First-principles data

[HSE06 ΔSCF] amorphous Al2O3 on amorphous InGaZnO4, Al atom (bonded to 4 O at 1.74 to 1.79 Å; 2.2 Å from the defect's centre; 0.1 Å into the amorphous InGaZnO4 from the interface) at an O vacancy (charge 0; 0.2 Å into the amorphous InGaZnO4 from the interface) in a stack (remark: atoms' shifts narrowly missed their lab check; one small model of the interface; the frozen core made Al's shifts 12% off in test molecules): Al 2p core-level shift relative to the same atom in the defect-free structure = 0.10 eV
[r²SCAN] HZO (HfZrO₄) (Pc, No. 7), F-for-O substitution (FO), O site, 1 Hf + 2 Zr neighbours at a mean 2.11 Å, net moment 1 μB at charge 0 and 0 μB at charge -1 (remark: one charge would lose its carrier to a band): ΔQ (0/-1) = 4.61 amu^½ Å, max. atomic displacement, 0/-1 = 0.51 angstrom
[r²SCAN] amorphous ternary oxide containing indium and zinc in a mole ratio of 5 to 1, In atom (bonded to 6 O; 3.34 Å from the defect) at interstitial H (charge -1; as H on metal; nearest metals Zn at 1.8 Å, In at 2.0 Å, In at 3.3 Å, In at 3.3 Å and In at 3.4 Å) (remark: such values missed their lab check, which had only other elements; a learned potential made the glass; usually not the lowest form at this charge): indium-115 quadrupolar coupling C_Q = -325 MHz, asymmetry parameter of the nuclear quadrupole interaction = 0.37
[rev-vdW-DF2] SiH₂Cl on the Si-terminated (101̄2) surface of TaSi₂ precovered with 17.7 Ta/nm², in-plane cell area 1.53 nm² (remark: an adsorbed state may be short-lived; the layer has a lower arrangement that the search missed): nearest-neighbour Si_ads–Ta_surf distance = 2.57 angstrom, nearest-neighbour H_ads–Ta_surf distance = 1.98 angstrom, longest Si-H bond length in the adsorbate = 1.85 angstrom, Si–Cl bond length in the adsorbate = 2.09 angstrom